DFT results

Calculations on SmRh2B2C (space group No. 123) with r2SCAN (remark: 4f moments left out) yield a net spin moment of 0.0 Bohr magnetons per atom.
With r2SCAN+rVV10, we obtain for TaRhTe2 (space group No. 156) a net spin moment of 0.0 Bohr magnetons per atom.
Calculations on AcZnSi (space group No. 109) with r2SCAN yield a net spin moment of 0.1 Bohr magnetons per atom.
Calculations on Cu3Br2Cl (space group No. 44) with r2SCAN+rVV10 yield a net spin moment of 0.0 Bohr magnetons per atom.
With HSE06, we obtain for NaLi3I4 (space group No. 221) a net spin moment of 0.0 Bohr magnetons per atom.
With r2SCAN, we obtain for K2AsF5 (space group No. 63) a net spin moment of 0.0 Bohr magnetons per atom.
With r2SCAN, we obtain for KLi3O2 (space group No. 12) a net spin moment of 0.0 Bohr magnetons per atom.
Calculations on ScAu4 (space group No. 87) with r2SCAN+rVV10 yield a net spin moment of 0.0 Bohr magnetons per atom.
Calculations on La3InB (space group Pm-3m) with r2SCAN+rVV10 yield a net spin moment of 0.0 Bohr magnetons per atom.
Calculations on Pd5Ga7 (space group R-3m) with r2SCAN yield a net spin moment of 0.0 Bohr magnetons per atom.
With r2SCAN+rVV10, we obtain for Ba2Pb2Ti3O10 (space group No. 5) a net spin moment of 0.0 Bohr magnetons per atom.
With r2SCAN, we obtain for Hg2SiO4 (space group Fddd) a net spin moment of 0.0 Bohr magnetons per atom.
Calculations on Zr2Al5Sn (space group No. 123) with r2SCAN yield a net spin moment of 0.0 Bohr magnetons per atom.
Calculations on AcIr2B2 (space group No. 139) with r2SCAN yield a net spin moment of 0.0 Bohr magnetons per atom.
With r2SCAN+D4, we obtain for Cu2ZnHfTe4 (space group No. 121) a net spin moment of 0.0 Bohr magnetons per atom.
Calculations on rock-salt TaC (space group No. 225) with r2SCAN+rVV10 yield a net spin moment of 0.0 Bohr magnetons per atom.
Calculations on KIO3 (space group P1) with r2SCAN yield a net spin moment of 0.0 Bohr magnetons per atom.
With r2SCAN, we obtain for Y2Pd2In (space group P4/mbm) a net spin moment of 0.0 Bohr magnetons per atom.
Calculations on Pa2C2BrCl (space group No. 99) with r2SCAN yield a net spin moment of 0.0 Bohr magnetons per atom.
Calculations on Ca2MgO2Br2 (space group I4/mmm) with r2SCAN+rVV10 yield a net spin moment of 0.0 Bohr magnetons per atom.
Calculations on BaLaS2 (space group No. 166) with PBE yield a net spin moment of 0.0 Bohr magnetons per atom.
With PBE, we obtain for LiBaRh (space group P63/mmc) a net spin moment of 0.0 Bohr magnetons per atom.
Calculations on Ba2PtAu (space group No. 38) with PBE yield a net spin moment of 0.0 Bohr magnetons per atom.
With HSE06+D3, we obtain for Bi2CdO4 (space group R-3m) a net spin moment of 0.0 Bohr magnetons per atom.
With r2SCAN+rVV10, we obtain for TlInCl2 (space group No. 225) a net spin moment of 0.0 Bohr magnetons per atom.
Calculations on ScCu2Si2 (space group I4/mmm) with r2SCAN yield a net spin moment of 0.0 Bohr magnetons per atom.
Calculations on Ru2Ir4P3 (space group No. 119) with r2SCAN yield a net spin moment of 0.0 Bohr magnetons per atom.
Calculations on Eu2H2S (space group P-3m1) with r2SCAN yield a net spin moment of 2.8 Bohr magnetons per atom.
Calculations on HfPt3 (space group No. 166) with r2SCAN yield a net spin moment of 0.0 Bohr magnetons per atom.
With HSE06, we obtain for chalcopyrite CuInTe2 a net spin moment of 0.0 Bohr magnetons per atom.
Calculations on SrCCl (space group No. 12) with r2SCAN+rVV10 yield a net spin moment of 0.0 Bohr magnetons per atom.
Calculations on SrVO3(OH) (space group No. 1) with r2SCAN yield a net spin moment of 0.0 Bohr magnetons per atom.